Computed values

Task: estimate the r2SCAN0 result for hexagonal InScO₃ in #194 (+1% isotropic strain within the (0001) plane).
Answer: calculated direct band gap 4.952 eV